| compound | case | method | remark | result |
|---|---|---|---|---|
| initially bare Si(100), with buckled dimers (p(2×2)), after adding 13.5 F per nm² | one impact of a neutral 25 eV Ar atom, incident along the normal, aimed at a point 0.1 Å from the middle of the widest gap between the top atoms, on a line that passes 1.44 Å from F 0.5 Å below the top and 0.89 Å from Si 3.5 Å below the top, slab at 0 K | r²SCAN molecular dynamics | one trajectory, not a mean | end-of-run kinetic energy of the non-escaping atoms at t = 702 fs 5.03 eV; ΔPE at the last time step (702 fs) 6.77 eV; total energy absorbed by the damping that represents the bulk at the final time of 702 fs 11.93 eV |
| pristine Pt(111) | one impact of a neutral 4 eV Xe atom, 45° off-normal incidence, aimed along a line 1.31 Å from one top-layer Pt atom and 1.61 Å from another, substrate temperature 0 K | r²SCAN molecular dynamics | one trajectory, not a mean | end-of-run kinetic energy of the non-escaping atoms at t = 467 fs 0.40 eV; ΔPE at the last time step (467 fs) 0.65 eV; total energy absorbed by the damping that represents the bulk at the final time of 467 fs 0.33 eV |
| monolayer of MoS2 | one impact of a neutral 35 eV Ar atom, incident along the normal, aimed at a point 0.1 Å from the middle of the widest gap between the top atoms, on a line that passes 1.73 Å from S at the top and 1.87 Å from S at the top, slab at 0 K | r²SCAN molecular dynamics | one trajectory, not a mean | end-of-run kinetic energy of the non-escaping atoms at t = 349 fs 12.70 eV; ΔPE at the last time step (349 fs) 11.06 eV; total energy absorbed by the damping that represents the bulk at the final time of 349 fs 2.07 eV |
| rearranged form of amorphous Si3N4 with F and NH | one impact of a neutral 25 eV Ar atom, incident along the normal, aimed at a point 0.1 Å from the middle of the widest gap between the top atoms, on a line that passes 0.24 Å from H 1.7 Å below the top and 0.37 Å from N 2.5 Å below the top, slab at 0 K | r²SCAN molecular dynamics | the total energy wasn't well conserved; one trajectory, not a mean; a learned potential made the glass | end-of-run kinetic energy of the non-escaping atoms at t = 301 fs 4.62 eV; ΔPE at the last time step (301 fs) 5.83 eV; total energy absorbed by the damping that represents the bulk at the final time of 301 fs 12.98 eV |
| fluorinated monoclinic HfO2(-111) at a coverage of 18.3 F nm⁻² | one impact of a neutral 25 eV H atom, incident along the normal, on a line that passes 1.14 Å from F 1.0 Å above the top and 1.30 Å from Hf 0.5 Å below the top, slab at 0 K | r²SCAN molecular dynamics | the slab is thin for this impact; one trajectory, not a mean | end-of-run kinetic energy of the non-escaping atoms at t = 105 fs 1.33 eV; ΔPE at the last time step (105 fs) 1.43 eV; total energy absorbed by the damping that represents the bulk at the final time of 105 fs 1.43 eV |
| amorphous SiO2 with 1.4 free OH groups per nm² | one impact of a neutral 25 eV Ar atom, incident along the normal, on a line that passes 0.34 Å from O 0.6 Å below the top and 1.46 Å from Si 1.2 Å below the top, slab at 0 K | r²SCAN molecular dynamics | the total energy wasn't well conserved; one trajectory, not a mean; a learned potential made the glass | end-of-run kinetic energy of the non-escaping atoms at t = 390 fs 5.95 eV; ΔPE at the last time step (390 fs) 7.28 eV; total energy absorbed by the damping that represents the bulk at the final time of 390 fs 11.91 eV |
| bare W(100) | one impact of a neutral 15 eV He atom, incident along the normal, on a line that passes 1.18 Å from W at the top and 1.37 Å from W 1.5 Å below the top, slab at 0 K | r²SCAN molecular dynamics | one trajectory, not a mean | end-of-run kinetic energy of the non-escaping atoms at t = 272 fs 3.62 eV; ΔPE at the last time step (272 fs) 9.90 eV; total energy absorbed by the damping that represents the bulk at the final time of 272 fs 1.72 eV |
| pristine Mo(110) | one impact of a neutral 15 eV Ar atom, incident along the normal, on a line that passes 0.87 Å from Mo at the top and 0.84 Å from Mo 2.1 Å below the top, slab at 0 K | r²SCAN molecular dynamics | one trajectory, not a mean | end-of-run kinetic energy of the non-escaping atoms at t = 316 fs 2.13 eV; ΔPE at the last time step (316 fs) 4.00 eV; total energy absorbed by the damping that represents the bulk at the final time of 316 fs 2.60 eV |